Simulation summary

[r2SCAN+rVV10] Rb2CrH5 (space group P4/mmm), Cd substituting for Cr, 1 in 4 (remark: not the ground state; doubtful): calculated largest eigenvalue gap in the neighborhood of the Fermi level = 1.210 eV
[PBEsol] LaZn2GaAl, (100) film, about 10 Å thick ({100} on the underlying tetragonal axes), with In for the outermost Al (remark: doubtful): density of states within about 0.2 eV of the Fermi energy = 0.591 states/eV per atom
[LDA] tetragonal LiZnPO4 (lithium zinc orthophosphate) (space group I-4, No. 82): calculated minimum direct band gap = 4.992 eV
[TASK] KAu2AsSe4 (space group I222): onset energy of strong light absorption (abs. coeff. 10/μm) = 2.247 eV, optical reflectance for 589 nm light = 23.65 %, 589 nm refractive index = 2.845, 589 nm extinction coefficient = 0.349, 193 nm refractive index = 2.027, 193 nm extinction coefficient = 1.151
[PBEsol] chalcopyrite Ga0.5Al0.5As (space group I-42d, No. 122), (110) face, 6.0 Å thick: E_surf = 0.80 J/m^2
[r2SCAN] orthorhombic Fe3O4 (triiron tetraoxide) (space group Amm2, No. 38), Pt-on-Fe substitution (Pt(Fe)) (site 1 of 2), site fraction 1/18 (remark: doubtful: the result may have an error that comes from the set-up or the analysis): avg. dopant–NN distance (6 neighbors) = 2.273 angstrom
[HSE06] Sr3Cu4Al2 (space group C2/m), (110) surface, 16.0 Å film: density of states within about 0.2 eV of the Fermi energy = 0.512 states/eV per atom
[TASK] Sr2ZnSb2 (space group Cmc21), (100) surface, 9.2 Å film: electron affinity (EA) = 1.70 eV